At the r2SCAN+rVV10 level, Ag$_{3}$Hg$_{2}$In$_{3}$Te$_{8}$ in P-4 (anion: Te) shows a reaction energy for hydrolysis to H$_{2}$Te of 0.34 eV per H₂O.

At the DFT-r2SCAN level, CsDyZnTe$_{3}$ in Cmcm (anion: Te) shows a reaction energy for hydrolysis to H$_{2}$Te of -0.48 eV per H₂O.